{"formula": "hydroxyl-covered (0001) face of alpha-Al2O3 bearing 15.3 bridged OH groups per square nanometre", "case": "surface O atom (bonded to 2 Al, and to Si of the adsorbate; 0.1 Å above the adsorbate-free surface's top heavy atom; one of 2 alike) beside the adsorbed product of the step O-H* + O-SiMe2(NMe2)* → (O)2SiMe2* + HNMe2 (earlier: SiMe2(NMe2)2 binds at O-H and loses NMe2 as HNMe2), coverage 0.73 × 10¹⁴ cm⁻²", "xc": "PBEsol ΔSCF on r2SCAN+rVV10 geometries", "remark": "its lab check passed, but had no case like this; the product may have lower forms", "O 1s XPS peak position on a binding-energy scale zeroed at the adsorbate-free surface's vacuum level and calibrated with one measured line [eV]": 534.80, "oxygen 1s core-electron binding energy shift (ΔCEBE) from the same level in the substrate [eV]": 0.45}
{"formula": "bare Mo(110)", "case": "MoO2Cl2 adsorbed on a full inhibitor layer of phenol (bound by phenol → C6H5O* + ½ H2; 2.6 per nm²), less one molecule per cell,, 1.54 nm² cell, gas at 10 Pa", "xc": "transition-state theory on rev-vdW-DF2//r2SCAN+rVV10", "remark": "not checked against measurements; with estimated vibrations", "log₁₀ of the equilibrium fractional surface coverage of the undissociated molecule at 400 °C, reactions excluded": 0.0}
{"formula": "amorphous InGaZnO4 with a surface OH concentration of 6.9 per nm²", "case": "reaction O-H* + O-HfCl3* → (O)2HfCl2* + HCl (later ligand exchange; following O-H* + HfCl4 → O-HfCl3* + HCl; the grafted Hf is bonded to one O and one OH of the surface), surface supercell of 1.16 nm²", "xc": "RPBE//r2SCAN+rVV10", "remark": "not checked against measurements; one patch of a glass that a learned potential made", "reaction energy including product desorption [eV]": 1.05, "ΔE_rxn (separated products, best site found) [eV]": 0.56}
{"formula": "interstitial H in amorphous In-Ga-Zn oxide (In:Ga:Zn = 3:1:1)", "case": "168-atom sample no. 6", "xc": "HSE06 + transition-state theory with r2SCAN prefactors", "remark": "a learned potential made the glass; the activation energy is too high, to judge by measurements", "activation energy for defect diffusion (charge +1, 100–400 °C) [eV]": 1.41, "lg(D0 / cm² s⁻¹), charge state +1, Arrhenius fit over 100–400 °C": -1.9}